Computed values

Crystal	Symmetry	Case	Functional	Remark	Result
amorphous InGaZnO4 surface bearing 6.9 OH groups per nm²	-	reaction O-H* + HfCl4 → O-HfCl3* + HCl at a full inhibitor layer of (dimethylamino)trimethylsilane (bound by SiMe3(NMe2) + H* → SiC3H9* + C2H7N; 3.4 per nm²), less one molecule per cell,, 1.16 nm² cell, gas at 10 Pa	transition-state theory on HSE06-D3(BJ)//r²SCAN+rVV10	not checked against measurements; from a constrained structure, not a true saddle; one patch of a glass that a learned potential made; the rate leaves out the wait in a deeper state, so may be far too fast; the slab has a lower form; the top may be a constrained point on the way into the layer; with estimated vibrations	log10 of the site-normalized net reaction rate in s⁻¹ at 150 °C, with competing channels neglected 2.9; log10 of the site-normalized net reaction rate in s⁻¹ at 250 °C, with competing channels neglected 2.2; log10 of the site-normalized net reaction rate in s⁻¹ at 350 °C, with competing channels neglected 1.8
gas-phase reaction TiCp2(OMe)2 → TiCp2(OMe) + OMe	-	-	a collision-limit estimate on CCSD(T)//PBE0-D3(BJ)	not checked against measurements	log10 of the upper limit to the high-pressure-limit rate constant (s⁻¹) at 200 °C -13.3; log10 of the upper limit to the high-pressure-limit rate constant (s⁻¹) at 300 °C -7.6; log10 of the upper limit to the high-pressure-limit rate constant (s⁻¹) at 400 °C -3.6
zinc-blende Si0.5Ge0.5	-	interstitial H atom adjacent to a Si vacancy, an ordered alloy, charge -1, spin 1, about C3v symmetry, nucleus: H with 1 Ge at 1.53 Å, part of the defect, 2.71 Å from the atom with the most spin	HSE06 hybrid DFT	-	¹H isotropic hyperfine coupling constant -0.90 MHz; ¹H anisotropic hyperfine constant b (A∥ = a + 2b) 0.38 MHz; local spin population from Voronoi analysis 0.075 electrons
am-Ga2O3	-	Ga atom (neighbours O at 1.86, 1.92, 1.93 and 2.07 Å; H at 1.62 Å; nearest metal Ga at 2.95 Å; 1.62 Å from the defect) at an O vacancy holding one H (charge +1; as H on metal; the missing O was bonded to 3 Ga; nearest metals Ga at 1.7 Å, Ga at 2.0 Å, Ga at 2.0 Å, Ga at 2.9 Å and Ga at 3.1 Å)	HSE06 ΔSCF on r²SCAN geometries	not checked against measurements; a learned potential made the glass; without the cell's charged background, about 0.2 eV higher per unit of positive charge	Ga 2p chemical shift in binding energy, referenced to the average of all Ga sites in the defect-free film 0.16 eV
clean (110) facet of W	-	reaction Hf(NMe2)4 → Hf(NMe2)3* + NMe2* (Hf(NMe2)4 = tetrakis(dimethylamido)hafnium) at a full inhibitor layer of trimethoxy(propyl)silane (bound by Si(nPr)(OMe)3 → SiC5H13O2* + CH2O* + ½ H2; 2.0 per nm²), 1.48 nm² cell	rev-vdW-DF2//r²SCAN+rVV10	not checked against measurements; the inhibitors move aside, over an unknown barrier	saddle-point energy relative to the isolated reactants 1.14 eV; ETS − EIS, with the adsorbed state as initial state (IS) 1.87 eV; transition-state destabilization by the inhibitor (positive if raised), inhibited minus uninhibited surface at their respective best sites 4.14 eV; reaction energy to the adsorbed products, relative to the separated reactants 0.27 eV
O2 as a molecular interstitial in an amorphous oxide with cation composition In:Zn = 2:1	-	at a site beside a void where it rests at charge 0 as a triplet O2 molecule, with O bonded to Zn at 2.33 Å, and O bonded to Zn at 2.35 Å, Fermi level at the conduction band minimum, against O2 gas	HSE06 hybrid DFT	a learned potential made the glass; not checked against measurements, and a related check on crystals missed; without dispersion; one site in one model	formation energy of the defect in the 0 charge state 1.32 eV
amorphous SiO2 surface bearing 4.1 OH groups per nm²	-	(cyclopentadienyl)tris(dimethylamido)hafnium adsorbed on a full inhibitor layer of 2,2,6,6-tetramethyl-3,5-heptanedione (enol) (bound by Hthd + OH* → C11H19O2* + H2O; 1.4 per nm²), 1.45 nm² cell	transition-state theory on r²SCAN+rVV10	not checked against measurements; one patch of a glass that a learned potential made; the reference layer relaxed to a lower form; the slab has a lower form; with estimated vibrations	molecular desorption activation energy from the local Arrhenius slope at 250 °C 0.77 eV; base-10 logarithm of the Arrhenius A factor for non-dissociative desorption in s⁻¹ at 250 °C 19.1; decadic logarithm of the molecular desorption rate constant in s⁻¹ at 150 °C 9.9; decadic logarithm of the molecular desorption rate constant in s⁻¹ at 250 °C 11.7; decadic logarithm of the molecular desorption rate constant in s⁻¹ at 350 °C 12.9
bare, unpassivated (10-10) AlN	-	C atom (bonded to 2 H and C, and to N of the surface) of intact adsorbed C2H4, coverage 1.08 per nm²	HSE06 ΔSCF on r²SCAN+rVV10 geometries	its lab check passed, but had no case like this	EB(C 1s) (adsorbate-free surface E_vac = 0, calibrated to one experimental line) 290.06 eV
wurtzite GaN	P63mc	O on N's site next to interstitial F, charge +1, spin 1/2, about C1 symmetry, nucleus: O with 4 Ga at 1.94 to 2.14 Å, part of the defect, 3.91 Å from the atom with the most spin	r²SCAN on HSE06 geometries	this charge is never the stable one; in a test radical the isotropic part was over 25% off the all-electron value	isotropic hyperfine parameter a for ¹⁷O 0.32 MHz; anisotropic ¹⁷O hyperfine coupling constant b (A∥ = a + 2b) -0.40 MHz
gas-phase dissociative electron attachment e⁻ + AlMe2(tBu) → AlMe(tBu) + CH3⁻	-	-	r²SCAN-D4//ωB97X-D3(BJ)	not checked against measurements	0 K thermochemical limit for the reaction 3.36 eV
reaction Ti(CH3)2Cp2* → Ti(CH3)Cp2* + CH3* on Si-terminated C54-TiSi2(111) precovered with 8.8 Si per nm²	-	1.82 nm² cell	optB88-vdW//rev-vdW-DF2	the same calculation in rev-vdW-DF2 missed its lab check on clean surfaces' barriers; the search may have missed a lower arrangement of the layer	apparent activation energy relative to the gas-phase reactant -0.77 eV; transition-state destabilisation relative to the clean surface, both energies referenced to the gas (positive = less stable) -0.15 eV
a free-standing (01-12) film of 8 cation layers cut from α (corundum, R-3c) Al2O3	-	indexed on a 4.8 × 4.8 × 13.0 Å cell, with 1 × (O replaced by 2 F) on each face per 24 Å² cell	r²SCAN+rVV10	the same calculation in HSE06 missed its lab check; the k-mesh can miss a band edge	average bulk-referenced IP of the two surfaces 9.93 eV
clean (0001) facet of Ru	-	reaction Hf(NMe2)4 → C8H23HfN4* + H* (by C-H scission; Hf(NMe2)4 = tetrakis(dimethylamido)hafnium) at a full inhibitor layer of chlorotrimethylsilane (bound by SiMe3Cl → SiC3H8Cl* + ½ H2; 1.9 per nm²), 1.57 nm² cell, gas at 10 Pa	transition-state theory on r²SCAN+rVV10	not checked against measurements; an unconfirmed saddle; assumes that the H is carried off; other bonds change too; the inhibitors move aside, over an unknown barrier; with estimated vibrations	log10 of the site-normalized net reaction rate in s⁻¹ at 150 °C, with competing channels neglected 4.1; log10 of the site-normalized net reaction rate in s⁻¹ at 250 °C, with competing channels neglected 4.1; log10 of the site-normalized net reaction rate in s⁻¹ at 350 °C, with competing channels neglected 4.0
HCl adsorbed on Si-terminated ZrSi2(021) (axes c < a < b)	-	-	r²SCAN+rVV10//rev-vdW-DF2	the same calculation in rev-vdW-DF2 missed its lab check; some starts fell apart, so it may be short-lived	adsorption energy E_ads (negative = bound) -0.24 eV
Mo(110) slab with a p(2×1) array of O adatoms in threefold-coordinated hollows (½ monolayer)	-	N atom (bonded to 2 C and Si, and to Mo of the surface; one of 2 alike) of intact adsorbed SiMe2(NMe2)2, coverage 0.89 per nm²	PBEsol ΔSCF on r²SCAN+rVV10 geometries	not checked against measurements	N 1s core-level shift relative to N bonded to 2 C and Si in gas-phase SiMe2(NMe2)2 after adding the work function of the adsorbate-free surface 0.12 eV
intermediate formed when Al(CH3)3 undergoes gas-phase ligand exchange with AlI3 to yield Al(CH3)2I and Al(CH3)I2	-	singlet, with both the old and the new bonds	PBE0-D3(BJ)//ωB97X-D3(BJ)	not checked against measurements	ΔH_298 with respect to the isolated reactants -114.6 kJ mol⁻¹